Computed values

Calculations on Sn₄RhIr₂ (space group P1) with PBEsol yield a computed E_gap of 0.00 eV. With HSE06, we obtain for Ti₂Hf₄SiGe₃ (space group Cm) a computed E_gap of 0.00 eV. With PBEsol, we obtain for an InAuCo(112̄0) slab (space group P3m1) (6.7 Å slab) a computed E_gap of 0.00 eV. With HSE06, we obtain for a GaZnAu₂La(100) slab (space group I4̄m2) (4.3 Å slab) a computed E_gap of 0.00 eV. Calculations on a GaKH₂(001) slab (space group Cmcm) (4.5 Å slab) with HISS yield a computed E_gap of 1.97 eV. With HSE12+SOC, we obtain for a slab cut parallel to the (010) plane of AlGa₂Mg₃ (film thickness ca. 7 Å, Miller indices {001} in the underlying tetragonal lattice, Cd substitution at the outermost Mg positions) a computed E_gap of 0.00 eV. With HSE06, we obtain for Au₂NiSc₃ (space group P3̄m1) a computed E_gap of 0.00 eV. Calculations on Ga8Te5Se3 (space group Pm) with r²SCAN+D3(BJ) yield a computed E_gap of 0.78 eV. Calculations on an ilmenite-type nickel titanate(112̄0) slab (5.0 Å slab) with HISS (remark: not the ground state) yield a computed E_gap of 4.31 eV. With TM, we obtain for Mg3CdZn2Te6 (space group Cm) a computed E_gap of 1.36 eV. With HSE06, we obtain for a PdRb₂O₂(010) slab (space group Cmc2₁) (11.2 Å slab) a computed E_gap of 1.14 eV. With optPBE-vdW, we obtain for Sn₂Pd₄YMg (space group R3̄m) a computed E_gap of 0.00 eV. Calculations on the (11-20) surface of NbWSi2C4 (space group P3m1) (7.8 Å film) with HSE06 yield a computed E_gap of 0.00 eV. Calculations on HfAu4 (space group Fmmm) with r²SCAN+SOC yield a computed E_gap of 0.00 eV. With HSE12s, we obtain for In₄AlP₂Sb₃ (space group Cm) a computed E_gap of 0.53 eV. Calculations on a GaFe₂Ti₃(110) slab (space group P4/mmm) (8.2 Å slab) with optB88-vdW yield a computed E_gap of 0.00 eV.